DFT results

* Ba$_2$MnAlN$_3$ (P2$_1$, No. 4): r2SCAN net spin moment 0.00 μB/atom
* LaZnO$_2$ (C2/m, No. 12): r2SCAN net spin moment 0.00 μB/atom
* Ti4O3N2 (C2): r2SCAN net spin moment 0.00 μB/atom
* Nb$_5$Fe$_3$ (P4/mmm, No. 123): r2SCAN (remark: the magnetic order is undecided) net spin moment 0.44 μB/atom